{"formula": "α-quartz silicon(IV) oxide", "case": "complex of silicon-site boron and a copper interstitial, charge -1, spin 1/2, about C2 symmetry, nucleus: Cu with 2 O at 2.07 Å and 1 Si at 2.34 Å, part of the defect and with the most spin", "xc": "DD-PBE0 on HSE06 geometries", "remark": "transition-metal guests' couplings missed their lab check; this charge is never the stable one; much of the isotropic part may be the PAW potential's error; the orbital term is left out, and may be large", "isotropic ⁶³Cu hyperfine coupling a [MHz]": 3088}